crystal, symmetry, functional, remark, result
LaAl2PBr6, Ccce, r2SCAN+rVV10, -, D_calc 3.46 g/cm3; cohesive energy of the solid 3.86 eV/atom
Cr₃NiB₆, #38, DFT-r2SCAN, the magnetic order is undecided, net magnetization 0.00 μ_B/atom
Cu₃ScO₃, #13, DFT-r2SCAN, -, ΔHf -1.62 eV/atom
Mg₂Cr₂S₅, #36, r2SCAN+rVV10, -, D_calc 3.17 g/cm3; formation energy with respect to competing phases 23 meV per atom; cohesive energy of the solid 4.27 eV/atom
Cr₂Sn₂S₅, #57, r2SCAN+rVV10, -, ΔHf -0.80 eV/atom
Y₂Mo₂O₇, #227, DFT-r2SCAN, -, ΔHf -2.90 eV/atom
BiPa₂S₆ (11̄0) surface, #2, r2SCAN+rVV10, -, surface formation energy 0.57 J/m2
Na₂SnOsO₆, #14, DFT-r2SCAN, -, D_calc 6.60 g/cm3; formation energy with respect to competing phases 63 meV per atom; cohesive energy of the solid 4.63 eV/atom
Cs2BaTiS5, P21, rev-vdW-DF2, -, ΔHf -1.50 eV/atom
Sn₂SbO₆, #136, r2SCAN+rVV10, -, D_calc 6.72 g/cm3; formation energy with respect to competing phases 110 meV per atom; cohesive energy of the solid 4.70 eV/atom; DOS at EF 0.23 per eV per atom
InB, #166, DFT-r2SCAN, -, volume 16.3 Å³/atom
La₂BiS, #166, DFT-r2SCAN, -, net magnetization 0.00 μ_B/atom